Computed values

a-SiO2 terminated by OH at an areal density of 4.1 nm⁻², band of the C-C stretch of CH3 bonded to C (mixed with the N-C stretch of CH2 bonded to C and N; rock of CH3 bonded to C; the lower in wavenumber of 2 such; one mode per cell) at the reacting site before the step O-H* + O-Hf(NEtMe)3* → (O)2Hf(NEtMe)2* + HNEtMe (earlier: Hf(NEtMe)4 binds at O-H and loses NEtMe as HNEtMe), 1.5 nm² cell
functional: PBEsol
remark: such values missed their lab check in r2SCAN+rVV10; one small patch, and a learned potential made the glass
harmonic wavenumber: 874 cm^-1

Ir(111) (clean), band of the C-H stretch of CH bonded to two C and Ir (the lower in wavenumber of 2 such; one mode per cell) at the reacting site after the step RuCp2 → Ru(C5H5)* + C5H5*, 1.0 nm² cell
functional: r2SCAN+rVV10
remark: such values missed their lab check in r2SCAN+rVV10; the product may have lower forms
harmonic wavenumber: 3096 cm^-1
fundamental frequency in the Morse oscillator model: 2964 cm^-1
ν̃_harm with H replaced by ²H: 2282 cm^-1

amorphous InGaZnO4 with 6.9 OH per nm², band of the O-H stretch of weakly hydrogen-bonded OH bonded to Ga and In (one mode per cell) at the reacting site before the step O-H* + O-Si(SiCl3)Cl2* → (O)2Si(SiCl3)Cl* + HCl (earlier: Si2Cl6 binds at O-H and loses Cl as HCl; SiCl3 = trichlorosilyl), 1.2 nm² cell
functional: PBEsol
remark: such values missed their lab check in r2SCAN+rVV10; one small patch, and a learned potential made the glass
harmonic wavenumber: 3535 cm^-1

OH/NH-terminated β-Si3N4(0001) (6.0 OH nm⁻², 6.0 NH nm⁻²), band of the symmetric Hf-Cl stretch of Cl bonded to Hf (one mode per cell) at the reacting site after the step O-H* + HfCl4 → O-HfCl3* + HCl, 1.5 nm² cell
functional: PBEsol
remark: such values missed their lab check in r2SCAN+rVV10; the product may have lower forms; less sure, as it couples to atoms that were held
harmonic wavenumber: 366 cm^-1

Ru(0001) (clean), band of the symmetric C-H stretch of CH3 bonded to N (one mode per cell) at the reacting site after the step NMe2* → NMe* + CH3* (earlier: NMe2 is adsorbed alone), 1.0 nm² cell
functional: rev-vdW-DF2
remark: such values missed their lab check in r2SCAN+rVV10; the product may have lower forms
harmonic wavenumber: 2900 cm^-1

hydroxylated (001)-oriented monoclinic HfO2 surface with 7.6 × 10¹⁴ bridging OH/cm², band of the antisymmetric Hf-O stretch of O bonded to three Hf (mixed with the skeletal bend at Hf bonded to Cl and four O; Hf-O stretch of O bonded to two Hf; the 2nd highest in wavenumber of 3 such; one mode per cell) at the reacting site after the step O-H* + (O)2HfCl2* → (O)3HfCl* + HCl (earlier: HfCl4 binds at O-H and loses Cl as HCl, then the grafted group loses Cl as HCl to another O-H; one surface proton had also moved), 1.1 nm² cell
functional: r2SCAN+rVV10
remark: such values missed their lab check in r2SCAN+rVV10; the product may have lower forms; less sure, as it couples to atoms that were held
harmonic wavenumber: 677 cm^-1
ν̃_harm with H replaced by ²H: 677 cm^-1

Mo(110) (clean), band of the antisymmetric C-H stretch of CH3 bonded to C (one mode per cell) at the reacting site before the step Et* → CH2=CH2* + H* (earlier: Et is adsorbed alone), 1.1 nm² cell
functional: PBEsol
remark: such values missed their lab check in r2SCAN+rVV10
harmonic wavenumber: 3055 cm^-1

Si(110) covered with hydrogen except at the reacting site, band of the Ge-Si stretch of SiH3 bonded to Ge (one mode per cell) at the reacting site after the step SiH4(g) → SiH3* + H* (at two bonded surface atoms (bare Ge and bare Ge)), 1.3 nm² cell
functional: rev-vdW-DF2
remark: the product may have lower forms
harmonic wavenumber: 327 cm^-1

AlN(0001), with OH on three in four of the top Al atoms and H2O on the rest, band of the bend of OH bonded to Al (mixed with the torsion of OH2 bonded to Al; Al-O stretch of OH bonded to Al; the lower in wavenumber of 2 such; 5 modes per cell), 1.0 nm² cell
functional: r2SCAN+rVV10
remark: the slab has an unscreened polarization field; noisy force constants
intensity-weighted ⟨ν̃_harm⟩: 814 cm^-1
ν̃_harm with H replaced by ²H: 618 cm^-1

BN [F-43m], defect pair of a C substitutional on B and a H interstitial (C_B–H_i), charge 0, C3v symmetry, local vibrational mode: the 2nd highest of 2, a bend or wag of H across its bonds to C and N, 2-fold degenerate
functional: RPBE at r2SCAN's lattice
harmonic wavenumber: 1544 cm^-1

2H-WSe2 [P63/mmc], N on Se's site next to O on Se's site, 2H polytype, at the measured lattice, charge -1, C3v symmetry, local vibrational mode: the highest of 5, shared by the defect's N and O
functional: r2SCAN
harmonic wavenumber: 712 cm^-1
harmonic LVM frequency (defect nitrogen as ¹⁵N instead of ¹⁴N): 698 cm^-1
harmonic wavenumber after ¹⁶O → ¹⁸O isotopic substitution of the defect's oxygen: 697 cm^-1

GaN, defect pair of an O substitutional on N and a F interstitial (O_N–F_i), charge 0, Cs symmetry, local vibrational mode: the 2nd highest of 5, mostly of atoms other than the defect's O and F
functional: r2SCAN
remark: may lie within the host's longitudinal optical band
harmonic wavenumber: 766 cm^-1
ω_harm (72-site cell, 1 k-point): 769 cm^-1

hydroxylated α-Al2O3(0001) with a bridging OH density of 15.3 nm⁻², band of the wag of CH2 bonded to two C (one mode per cell) at the reacting site after the step Ru(chd)(CO)3 → Ru(chd)(CO)2* + CO (chd = 1,3-cyclohexadiene), 1.4 nm² cell
functional: r2SCAN+rVV10
remark: such values missed their lab check in r2SCAN+rVV10; the product may have lower forms
harmonic wavenumber: 1335 cm^-1

GaAs, defect pair of a N substitutional on As and a Se substitutional on As (NAs–SeAs), charge +1, Cs symmetry, local vibrational mode: the highest of 3
functional: r2SCAN
harmonic wavenumber: 478 cm^-1
ω_harm (64-site cell, 1 k-point): 470 cm^-1
harmonic LVM frequency (defect nitrogen as ¹⁵N instead of ¹⁴N): 463 cm^-1